{"formula": "sinoite (Si2N2O)", "case": "Bi substituting for Si (BiSi), charge -2, spin 1/2, about C1 symmetry, nucleus: N with 2 Si at 1.67 to 1.68 Å and 1 Bi at 2.24 Å, 2.24 Å from the atom with the most spin", "xc": "HSE06", "remark": "this charge is never the stable one", "site-projected net spin of p character (PAW sphere) [electrons]": 0.014}
{"formula": "reaction Al(CH3CH(CH2)CH3)(Me-amd)* → Al(Me-amd)* + CH3CH(CH2)CH3* on Al/Cu-terminated θ-CuAl2(101)", "case": "Me-amd: N,N'-dimethylacetamidinate", "xc": "rev-vdW-DF2", "remark": "this method puts whole depositions too far uphill", "ΔE_rxn (species adsorbed separately) [eV]": 0.17}